manganese monogermanide (MnGe) [P2_13] (spins tetrahedral) was studied in DFT (PBEsol), where its volume equals 12.5 Å³/atom.

Within SevenNet-0 (machine-learned potential), Cd4SeTe3 [P3m1] is found to have an elastic constant C44 of 8.89 GPa, a Poisson's ratio (Hill average) of 0.375, a longitudinal speed of sound in a polycrystal of 2.995 km/s, a transverse speed of sound in a polycrystal of 1.340 km/s and an elastic Debye temperature of 137.9 K.

Zr6HfSc [P-6m2] was studied in BEEF-vdW, where its volume equals 23.3 Å³/atom.

La4AlGa3O12 [P-1] was studied in DFT (PBEsol), where its volume equals 11.5 Å³/atom.

Cs2N3I [P4/mbm] (on the lattice of Cs2N3Br) was studied in hybrid DFT (HSE06), where its theoretical smallest direct gap equals 5.268 eV and its hole mass (harmonic mean over directions) equals 1.087 m_e.

Within MACE-MPA-0 (machine-learned potential), CoTaSc [P4/nbm] is found to have a formation energy of -0.19 eV/atom.

Hg2Ag4SiGeSe4Te4 [C2] was studied in hybrid DFT (HSE06), where its volume equals 29.3 Å³/atom.

CdPb6S7 [I4/mmm] (-0.5% biaxial strain in the (001) plane) was studied in hybrid DFT (HSE06), where its theoretical smallest direct gap equals 1.219 eV.